| compound | system | functional | result |
|---|---|---|---|
| gaseous Si(tBu)F3 | name: (tert-butyl)trifluorosilane | ωB97X-D3(BJ) | Hirshfeld charge on the Si atom 0.56 e; Hirshfeld charge on the tert-butyl ligand 0.01 e; Hirshfeld charge on each F atom -0.19 e |
| gaseous SiMe3(NHtBu)⁺ | doublet, cation of: (tert-butylamino)trimethylsilane | ωB97X-D3(BJ) | Hirshfeld charge on the Si atom 0.47 e; least positive Hirshfeld charge on one methyl ligand -0.01 e; most positive Hirshfeld charge on one methyl ligand 0.00 e; Hirshfeld charge on the tert-butylamido ligand 0.55 e; Hirshfeld spin population on the Si atom 0.04; lowest Hirshfeld spin population on one methyl ligand 0.00 |
| gaseous SiF(OMe)2 | name: fluorodimethoxosilicon | ωB97X-D3(BJ) | Hirshfeld charge on the Si atom 0.46 e; Hirshfeld charge on the F atom -0.20 e; Hirshfeld charge on each methoxo ligand -0.13 e; Hirshfeld spin population on the Si atom 0.72; Hirshfeld spin population on the F atom 0.07; Hirshfeld spin population on each methoxo ligand 0.1 |
| gaseous SiOCl(OH)⁺ | doublet, cation of: chloro(hydroxo)oxosilicon | ωB97X-D3(BJ) | Hirshfeld charge on the Si atom 0.83 e; Hirshfeld charge on the lone O on the central Si -0.05 e; Hirshfeld charge on the Cl atom 0.16 e; Hirshfeld charge on the hydroxo ligand 0.06 e; Hirshfeld spin population on the Si atom 0.05; Hirshfeld spin population on the lone O on the central Si 0.90 |